Calculated properties

According to SevenNet-l3i5 (machine-learned potential), MgInCH (P4/mmm, no. 123) has a volume of 13 Å³ per atom.